crystal, symmetry, system, theory, mean distance to the nearest neighbour [Å], mean distance from the Mg site to its 2 nearest neighbours [Å]
Sr2AgMg, Amm2, on the lattice of Sr2AgZn, DFT (r2SCAN), 3.075, 2.757